Simulation summary

Q: What does r2SCAN give for Ca3Hg2Ga [P4/mmm]?
A: The formation energy per atom is -0.56 eV/atom.

Q: What does SCAN+rVV10 give for tetragonal Nb8Ir [I4/mmm]?
A: The average volume per atom is 17.2 Å³ per atom.

Task: estimate the TASK result for trigonal CsZnBiF6 [P312] (-0.5% biaxial strain in the (10-10) plane).
Answer: theoretical lowest direct bandgap 6.641 eV

Task: estimate the SevenNet-0 (machine-learned potential) result for CaCdF4 [I41/amd].
Answer: average volume per atom 13.9 Å³ per atom